At the r²SCAN+D3(BJ)-ATM level, the (010) surface of GaAlAsSb (space group Pmm2) (10.5 Å film) shows an ionization energy of 4.91 eV.
According to PBE0, a Ti atom occupying a Mn lattice site in MnPO4 (space group Pnma) (Ti doping level: 12.5%) (remark: not the ground state; doubtful) has a calculated largest energy gap near the Fermi level of 1.535 eV.